According to r2SCAN+D3(BJ)-ATM, neutral v_{O} (site 2 of 2) in tetragonal ScGe₂TaO₈ (I-4) (24-atom cell, from the pure elements) has a defect formation energy of 4.1 eV.
According to HSE06, a (001) slab of Ni₄Au₂Si₇ (about 8 Å thick, with Pt for the outermost Ni) has an electronic DOS in a window of about ±0.2 eV centered on the Fermi energy of 0.287 states/eV per atom.
According to HSE06, Hg_{In} in tetragonal MgPt₂In (P4/mmm) (1 in 8) has a substitution energy of 0.7 eV.
At the r²SCAN level, Mg substituting for Zn in Zr3Zn4Se (I4/mcm) (1 in 16) shows an electronic DOS in a window of about ±0.4 eV centered on the Fermi energy of 0.478 states/eV per atom.
At the PBEsol level, neutral v_{Zn} (site 5 of 8) in monoclinic ordered ZnS₀.₃₇₅Te₀.₆₂₅ (Pm) (32-atom cell, from the pure elements) shows a defect formation energy of 1.9 eV.
At the HSE06 level, the (11-20) surface of La3As2S (P-3m1) (12.8 Å film) (remark: doubtful: it includes the strain energy of another functional's geometry) shows a surface energy γ of 1.2 J/m^2.
At the PBEsol level, the (100) surface of Ni4ZnO5 (C2/m) (4.3 Å film) (remark: not the ground state) shows a surface energy γ of 1.0 J/m^2.
According to LDA+SOC, the (010) orthorhombic Ti₅Ge surface (Cmmm) (12.7 Å film) has a surface energy γ of 2.2 J/m^2.
According to HSE06, a K atom occupying a Rb lattice site in Rb2NiCl5 (I4mm) (1 in every 8 substituted) has a calculated max. energy gap near E_F of 1.730 eV, a calculated ε(lowest unoccupied) − ε(highest occupied) of 1.730 eV, a net spin magnetic moment per cell of 4 μB and a largest on-site spin moment of 0.969 μB.
According to PBEsol, the (10-10) hexagonal La₃RhIn₃Sn₂ surface (P-62m) (13.3 Å film) has a surface energy γ of 0.9 J/m^2.
At the r2SCAN+SOC level, rhombohedral LaPt₄CuGa₂ (R-3m) (remark: doubtful: it includes the strain energy of another functional's geometry) shows a formation energy per atom of -0.7 eV per atom.
According to r²SCAN, the (100) tetragonal FePd₃ surface (I4/mmm) (7.7 Å film) has a WF of 4.7 eV.
According to PBEsol, the (10-11) surface of CoPt2Cu2 (R-3m) (4.6 Å film) has a WF of 5.2 eV.
According to r²SCAN, the (010) monoclinic WIrRh surface (P2₁/m) (4.3 Å film) has a surface energy γ of 2.6 J/m^2.
At the r²SCAN level, neutral v_{La} (7-fold site) in orthorhombic La₂NiS (Cmcm) (32-atom cell, from the pure elements) shows a defect formation energy of 2.9 eV.
According to rev-vdW-DF2, S_{O} in cubic Ba₃MgO (Pm-3m) (1 in 8) has an electronic DOS in a window of about ±0.4 eV centered on the Fermi energy of 0.878 states/eV per atom.